Simulation summary

We ran HSE on ordered Mg0.5Zn0.5SnP2O8 (C2/m) and found that its theoretical band gap is 4.79 eV. When La2AlLuO6 (Pm) (+2% uniaxial strain parallel to [001]) is calculated with WC, the theoretical band gap is 3.39 eV. In experiments on unstrained LaRu2Si2 (ThCr2Si2 type, I4/mmm), the band gap is 0 eV (a metal, no gap). We ran GGA-PBEsol on LaRu2Si2 (I4/mmm) (at the lattice parameters of URu2Si2) and found that its theoretical band gap is 0.00 eV. When LaPb2TaO6 (I4/m) (at 6 GPa) is calculated with GGA-PBEsol, the theoretical band gap is 1.40 eV. When Al7PN2Sb4 (R3m) is calculated with HSE, the theoretical band gap is 0.00 eV. When ordered FeCu2Se0.5S1.5 (Cm) (at the lattice parameters of Fe2Pd4SeS3) is calculated with HSE (remark: doubtful: the run may have ended in a false, metastable or unconverged electronic or spin state), the theoretical band gap is 0.00 eV. We ran DFT-LDA on ordered Hf0.5Ti0.5S1.5Se0.5 (Cm) (+3.6% shear, axes [001] and [010]) (remark: doubtful: the gap is so narrow that the bands may be crossed or inverted) and found that its theoretical band gap is 0.06 eV. We ran WC on Rh2Ni3 (I4/mmm) and found that its theoretical band gap is 0.00 eV. When TiMo2TaS8 (P-6m2) (+1.6% uniaxial strain along [1-100], other dimensions held) is calculated with HSE06+D3(BJ), the theoretical band gap is 0.00 eV. When MgSc2HfO (P4/mmm) is calculated with TPSS, the theoretical band gap is 0.00 eV. We ran r2SCAN+rVV10 on Hf2ZrCrN4 (Pmmm) and found that its theoretical band gap is 0.00 eV. We ran r2SCAN+D3(BJ) on C28H18N6 (P-1) and found that its theoretical band gap is 0.24 eV. We ran BEEF-vdW on ordered Cd0.4Hg0.6S (R3m) (remark: doubtful: the gap is so narrow that the bands may be crossed or inverted) and found that its theoretical band gap is 0.04 eV. We ran r2SCAN+rVV10+SOC on Ta5VCr2 (I4/mmm) (+1.5% (110) biaxial strain) and found that its theoretical band gap is 0.00 eV. We ran r2SCAN+D3(BJ) on TiNb2MoS8 (Imm2) (at the lattice parameters of ZrNb2MoS8) and found that its theoretical band gap is 0.00 eV. We ran HSEsol on a 2D sheet of SnInBiTe4 (uniaxially strained by +3% along a shortest lattice vector, transverse dimensions unchanged) and found that its theoretical band gap is 0.77 eV. When C9Fe3O9Te2 (P-1) (at 0.5 GPa) is calculated with HSE, the theoretical band gap is 2.52 eV. We ran PBEsol+DMFT on PdCoPt2 (P4/mmm) and found that its theoretical band gap is 0.00 eV. We ran BEEF-vdW on CoAgBi6 (R-3) and found that its theoretical band gap is 0.00 eV. We ran HSE on Hf2TiSiC4 (P3m1) (P3m1 order with 20% unlike pairs) and found that its theoretical band gap is 1.60 eV. We ran HSE06+D3 on Hf2Sn3S6Se4 (P3m1) (at 2 GPa) and found that its theoretical band gap is 1.32 eV. We ran HSE on In3AuSb4 (P4/mmm) and found that its theoretical band gap is 0.00 eV. We ran HSE on Pb2MgSn2Te5 (R-3m) and found that its theoretical band gap is 0.68 eV. When Al7Sb5As2 (R3m) ((0001) in-plane biaxial strain of +2%, no out-of-plane cell relaxation) is calculated with TPSSh, the theoretical band gap is 1.11 eV. When La2Mn2O5 (Pbam) (+3% shear strain between [001] and [010]) is calculated with PBEsol+DMFT, the theoretical band gap is 0.00 eV. When ScPbIO6 (P312) is calculated with DFT-LDA, the theoretical band gap is 1.85 eV. We ran HSE on MgScAlTe4 (I-4) and found that its theoretical band gap is 2.16 eV. We ran r²SCAN on a 2D sheet of ordered NbS1.5Te0.5 (+1.6% uniaxial strain along the shortest lattice vector) and found that its theoretical band gap is 0.00 eV. When Pb2In2O5 (Immm) is calculated with DD-r2SCANH, the theoretical band gap is 2.31 eV. When C3H6N8 (P-1) (at a pressure of 2 GPa) is calculated with r2SCAN+rVV10, the theoretical band gap is 4.24 eV. We ran optB88-vdW on C10H18Br2N4S2Sn (P-1) (+2.4% uniaxial strain parallel to [010]) (remark: doubtful: the cells may differ in a second way, such as a distortion that only some of them made, so their differences needn't come from the stated change) and found that its theoretical band gap is 3.46 eV. We ran HSE on Mg3BN3 (P4/mmm) (+1.5% uniaxial strain parallel to [001]) and found that its theoretical band gap is 1.48 eV.